Computed values

Formula	Symmetry	Functional	Compression modulus [GPa]
PdPt4S5	P42/m	DFT (r2SCAN)	136